Simulation summary

When Sc₄Ti₄Si₃Ge (space group I4mm, tetragonal) is calculated with PET-OMAD-S (machine-learned potential), the formation energy per atom is -0.75 eV per atom.
We ran vdW-DF-cx on a substitutional P impurity at the O site (P_O) (next to 4 La) in La₂SnO₅ (space group Pbam, orthorhombic) (1-in-20 replacement) and found that its total magnetization of the cell is 1 μ_B and its maximum local spin moment is 0.499 μ_B.
We ran r²SCAN+SOC on the Zr₂V₃Pt(101̄0) surface (space group P6₃/mmc, hexagonal) (film thickness 4.4 Å) and found that its work function φ is 3.41 eV.
When the Li₉BiSb₂(001) surface (space group Immm, orthorhombic) (film thickness 20.8 Å) is calculated with DFT (r2SCAN), the VBM depth below vacuum is 3.90 eV.
When Pb3Se2Br2 (space group P-1) is calculated with DD-RSH-CAM, the calculated bandgap is 1.85 eV. Experimentally, Pb3Se2Br2 (cubic) has a band gap of 1.48 eV.
When MgInVO₄ (space group Imma, orthorhombic) is calculated with DFT (r2SCAN), the length of lattice vector a is 6.040 Å, the cell parameter along the b axis is 6.206 Å and the c is 8.806 Å.
When the Ta₂MoPd(110) surface (space group P4/mmm, tetragonal) (film thickness 11.4 Å) is calculated with PET-OMat-S (machine-learned potential), the specific surface energy is 2.14 J/m^2.
When the NiAs-type CoS(101̄0) surface (film thickness 11.4 Å) is calculated with rev-vdW-DF2 (remark: doubtful: it includes the strain energy of another functional's geometry), the specific surface energy is 0.83 J/m^2.
We ran DFT-PBEsol on Na₄AgCl₅ (space group R3̄m, rhombohedral) and found that its length of lattice vector a is 3.957 Å, its c is 47.69 Å, its mass per unit volume is 2.905 g/cc, its nearest-neighbor distance averaged over all atoms is 2.777 Å and its minimum atomic pair distance r_min is 2.730 Å.
When the (100) surface of CuZn8 (space group I4/mmm) (8.0 Å film) is calculated with DFT-PBEsol (remark: doubtful), the near-Fermi-level density of states (DOS, window half-width ≈ 0.2 eV) is 0.399 states/eV per atom.
We ran r²SCAN+rVV10 on a substitutional Mo impurity at the Si site (Mo_Si) in Zn₂SiO₄ (space group I4̄2d, tetragonal) (1-in-6 replacement) and found that its calculated widest gap in the density of states around E_F is 2.871 eV and its calculated energy gap between occupied and unoccupied states is 0.264 eV. Experimentally, undoped Zn2SiO4 (willemite, R-3) has a band gap of 5.4 eV.
When a substitutional Ga impurity at the Cd site (Ga_Cd) (site 4 of 4) in Cd₄HgSeTe₄ (space group Cm, monoclinic) (1-in-12 replacement) is calculated with r²SCAN+D3(BJ)-ATM, the calculated widest gap in the density of states around E_F is 0.313 eV and the calculated energy gap between occupied and unoccupied states is 0.000 eV.
We ran DFT-PBEsol on TaCrGaC (space group P3̄m1, trigonal) and found that its average volume per atom is 12.4 Å^3/atom.
When MgSc₂SnSi (space group Pmc2₁, orthorhombic) is calculated with WC, the near-Fermi-level density of states (DOS, window half-width ≈ 0.4 eV) is 0.464 states/eV per atom and the formation energy referenced to the P4/mbm phases of MgSc₂Sn₂ and MgSc₂Si₂ is 31.60 meV per atom.
We ran hybrid DFT (HSE06) on the (10-11) surface of Mo6Ni7 (space group R-3m) (8.0 Å film) (remark: doubtful: it includes the strain energy of another functional's geometry) and found that its specific surface energy is 2.84 J/m^2.
We ran DFT (r2SCAN) on a sheet of In2Te3 (remark: doubtful) and found that its electron affinity χ is 4.03 eV.
When SrAg₂Al₃ (space group P6/mmm, hexagonal) is calculated with r²SCAN+D3(BJ), the near-Fermi-level density of states (DOS, window half-width ≈ 0.4 eV) is 0.254 states/eV per atom.
When the MgSc₂Co(110) surface (space group P4/mmm, tetragonal) (film thickness 8.8 Å) is calculated with HISS (remark: doubtful: it includes the strain energy of another functional's geometry), the specific surface energy is 1.43 J/m^2.
We ran DFT-PBEsol on the SrCaZnAs₂(110) surface (space group Cmc2₁, orthorhombic) (film thickness 8.2 Å) and found that its VBM depth below vacuum is 3.17 eV.
We ran DFT (r2SCAN) on the WRh₂(010) surface (space group Pnma, orthorhombic) (film thickness 4.3 Å) and found that its calculated bandgap is 0.00 eV.
When the Ti₆Ta₂Mo(0001) surface (space group P3̄, trigonal) (film thickness 11.2 Å) is calculated with hybrid DFT (HSE06), the work function φ is 3.44 eV.
We ran PET-OMAD-S (machine-learned potential) on Y₅CuGa₄ (space group P4/mmm, tetragonal) and found that its bulk modulus K is 68 GPa.
When Mn₂SnF₆ (space group P3̄1m, trigonal) is calculated with HSE03, the calculated bandgap is 3.82 eV.
When the Al(001) surface (film thickness 6.0 Å) is calculated with DFT (r2SCAN), the specific surface energy is 1.14 J/m^2. In the lab, Al (Fm-3m) shows a mean surface energy of 0.98 J/m².
When a substitutional Cl impurity at the Br site (Cl_Br) in FrMnBr₃ (space group P6₃/mmc, hexagonal) (1-in-18 replacement) is calculated with DFT-PBEsol (remark: not the ground state), the total magnetization of the cell is 30 μ_B and the maximum local spin moment is 4.458 μ_B.
We ran DFT (r2SCAN) on the Ca₂Mg₂Cu(112̄0) surface (space group R3̄m, rhombohedral) (film thickness 10.4 Å) and found that its work function φ is 3.34 eV.
We ran DFT (r2SCAN) on the Cu₂Ge₃O₈(100) surface (space group C2/m, monoclinic) (film thickness 9.6 Å) (remark: not the ground state) and found that its specific surface energy is 0.65 J/m^2.
We ran hybrid DFT (HSE06) on a neutral Mn-on-Ge antisite defect (Mn_Ge) in a sheet of Mn₂GeI₆ (36-atom supercell, elemental reference states) (remark: not the ground state; doubtful: it includes the strain energy of another functional's geometry) and found that its ΔE_f is -1.83 eV.
We ran DFT-PBEsol on the (010) surface of ZrCoSi (space group Pnma) (3.8 Å film) and found that its specific surface energy is 2.56 J/m^2.
When the Sc₄FeZn₃(110) surface (space group P4/mmm, tetragonal) (film thickness 9.1 Å) is calculated with DFT-PBEsol, the nearest-neighbor distance averaged over all atoms is 2.694 Å, the slab thickness between the outermost nuclei is 6.998 Å and the minimum atomic pair distance r_min is 2.490 Å.
When Ru3Ni2Al5 (space group P2/m) is calculated with DFT-PBEsol, the formation energy per atom is -0.71 eV per atom.
We ran DFT (LDA) on the (0001) surface of Ni3Au2In2 (space group R-3m) (20.0 Å film) and found that its work function φ is 4.97 eV.